DFT results

formula, symmetry, system, functional, remark, result
trigonal BeCd₅Se₆, "P3m1, #156", -, r²SCAN, -, directionally averaged hole effective mass (harmonic mean) 0.333 mₑ
triclinic C₂₀H₁₆Br₂, "P1̄, #2", -, HSE06+D3, doubtful, directionally averaged hole effective mass (harmonic mean) 6.335 mₑ
monoclinic C₁₈H₁₄N₂S₄, "P2₁/c, #14", (100) plane strained biaxially by -0.5%, r2SCAN+D4, doubtful, directionally averaged hole effective mass (harmonic mean) 4.396 mₑ
NaHSe, P21/m, +2.25% shear strain between [001] and [010], GLLB-SC, -, directionally averaged hole effective mass (harmonic mean) 0.872 mₑ
MgAg2GeS4, I-42m, -, PBEsol+D3, -, directionally averaged hole effective mass (harmonic mean) 0.442 mₑ
monoclinic Mg₂Cd₃SeTe₄, "Cm, #8", -, AM05, -, directionally averaged hole effective mass (harmonic mean) 0.288 mₑ
triclinic Mg₄ZnSSe₄, "P1, #1", under uniaxial strain of -2% in the [001] direction, PBEsol, -, directionally averaged hole effective mass (harmonic mean) 0.500 mₑ; energy difference ΔE with respect to the unstrained lattice 1.531 meV per atom; applied uniaxial stress (σ > 0 for tension) -0.958 GPa
fcc Ar, Fm-3m, at 4.5 GPa, r²SCAN, doubtful, directionally averaged hole effective mass (harmonic mean) 1.635 mₑ
H3CdSCl3, Pm, -, HLE16, doubtful, directionally averaged hole effective mass (harmonic mean) 2.275 mₑ
monoclinic Rb₂BaSn₂Se₄, "C2/m, #12", -, HSE06, doubtful, directionally averaged hole effective mass (harmonic mean) 0.600 mₑ
rhombohedral CsBrF₆ (cesium hexafluorobromate), "R3̄m, #166", under uniaxial strain of +1.5% in the [0001] direction, PBEsol, doubtful, directionally averaged hole effective mass (harmonic mean) 6.207 mₑ
HfTiNi2Si2, R3m, -1.5% biaxial strain in the (0001) plane, r²SCAN, -, "directionally averaged hole effective mass (harmonic mean) 0.805 mₑ; energy difference ΔE with respect to the unstrained lattice 7.585 meV per atom; average in-plane normal stress (+ tensile, − compressive) -5.296 GPa"
tetragonal Sr₄Hf₃O₁₀, "I4/mmm, #139", (110) plane strained biaxially by -0.5%, r²SCAN, -, "directionally averaged hole effective mass (harmonic mean) 1.369 mₑ; energy difference ΔE with respect to the unstrained lattice 0.752 meV per atom; average in-plane normal stress (+ tensile, − compressive) -1.513 GPa"
Y2TeO6, I-42m, -, rMS-RPBEl, doubtful, directionally averaged hole effective mass (harmonic mean) 1.805 mₑ
monoclinic Na₃BrI₂, "Cm, #8", P1-ordered, MVS, doubtful, directionally averaged hole effective mass (harmonic mean) 1.587 mₑ
rhombohedral Al₄B₃P₃As₄, "R3m, #160", "uniaxial ε_[0001] = +1.5%, ε_⊥ = 0", SCAN, -, directionally averaged hole effective mass (harmonic mean) 0.294 mₑ